monoclinic IGZO [P2/m], N incorporated on the O sublattice, ordered cations, at the O site with nearest neighbours 2 Ga + 2 Zn (d_avg = 2.03 Å), spin moment 1 μB in the 0 charge state and 0 μB in the -1 charge state
functional: HISS + one-dimensional multiphonon theory with HSE06 coupling
remark: other routes probably dominate; near or past the s-wave limit, so it only shows fast capture; depends on where the coupling is taken; such values missed their lab check badly, and real capture can be far faster
direct multiphonon capture cross-section at 300 K (hole capture at charge -1): 3.9e-20 cm²

methylated amorphous SiO₂ with 2.8 Si-CH₃/nm² and 1.4 OH/nm² (model of SiOCH), reaction O-H* + Ru(C6H6)(chd) → O-Ru(C6H6)(chd·H)* (Ru(C6H6)(chd) = (benzene)(1,3-cyclohexadiene)ruthenium) at a full inhibitor layer of bis(dimethylamino)dimethylsilane (bound by SiMe2(NMe2)2 + H* → SiC4H12N* + C2H7N; 0.7 per nm²), 1.45 nm² periodic slab model
functional: HSE06-D3(BJ)//r²SCAN+rVV10
remark: not checked against measurements; a spectator ligand has slipped on or left its metal; one patch of a glass that a learned potential made; the slab may have a lower form
transition-state energy (relative to the separated reactants): 1.50 eV
activation barrier (from the adsorbed state): 2.27 eV
shift of the transition-state energy by the inhibitor (inhibited less uninhibited surface, each at its best site): 1.30 eV